With HSE06 on r²SCAN geometries, we obtain for Sb-doped 4H-SiC (P6₃mc, 1.56% of C sites substituted, 7.6×10²⁰ cm⁻³) (ordered neutral h-site dopants, 4 Si neighbors, undoped-host lattice (r2SCAN), site sym. 3m, w/o SOC) (remark: not checked against measurements; another form is close in energy, and other methods may prefer it; the valence band edge is ill-defined) a mean energy of the Sb p level in the valence band (above the valence band edge) of -0.18 eV, a bottom of the Sb p level in the valence band (above the valence band edge) of -0.27 eV, a top of the Sb p level in the valence band (above the valence band edge) of -0.09 eV, a filling of the Sb p level in the valence band of 100 % and a share on Sb of the Sb p level in the valence band of 28 %. With TASK on r²SCAN geometries, we obtain for zinc-blende SiC (3C, F-43m) with 3.12% Sb substitution on the C sublattice (1.5×10²¹ dopants/cm³) (periodically doped with neutral impurities, r2SCAN cell parameters from before doping, excluding SOC) (remark: not checked against measurements) a mean energy of the Sb p level in the valence band (above the valence band edge) of -0.36 eV, a bottom of the Sb p level in the valence band (above the valence band edge) of -0.82 eV, a top of the Sb p level in the valence band (above the valence band edge) of -0.03 eV, a filling of the Sb p level in the valence band of 100 % and a share on Sb of the Sb p level in the valence band of 30 %. Calculations on zinc-blende SiC (3C, F-43m) with 6.25% Sb substitution on the C sublattice (3.0×10²¹ dopants/cm³) (periodically doped with neutral impurities, r2SCAN cell parameters from before doping, excluding SOC) with DFT (r2SCAN) (remark: not checked against measurements) yield a mean energy of the Sb p level in the valence band (above the valence band edge) of -0.60 eV, a bottom of the Sb p level in the valence band (above the valence band edge) of -1.14 eV, a top of the Sb p level in the valence band (above the valence band edge) of -0.09 eV, a filling of the Sb p level in the valence band of 100 % and a share on Sb of the Sb p level in the valence band of 35 %.